CaGaGeH in P3m1, +2% biaxial strain in the (0001) plane by revPBE → CBM effective mass 0.21 m0
orthorhombic MgSeO4 (magnesium selenate) in Cmcm, at the lattice parameters of MnSeO4 by DFT (PBEsol) → bulk modulus 44 GPa